Simulation summary

We ran DFT (r2SCAN) on an O atom (neighbours Ga at 1.87 Å (which has 4 O), Zn at 1.89 Å (4 O), In at 2.06 Å (5 O); 3.23 Å from the defect) at an O vacancy (charge 0; the missing O was bonded to 1 Ga and 3 Zn; nearest metals Zn at 1.7 Å, Ga at 1.8 Å, Zn at 2.2 Å, Zn at 3.3 Å and Zn at 3.5 Å) in low-density non-crystalline InGaZnO4 (mass density 5.53 g/cm³) (remark: not checked against measurements; a learned potential made the glass; with the core hole its sign may differ) and found that its O 1s XPS binding energy shift (initial-state approximation) referenced to the mean of all O sites in the defect-free film is -0.45 eV and its initial-state contribution to the O 1s binding energy shift, referenced to the same atom with no defect present is -0.77 eV.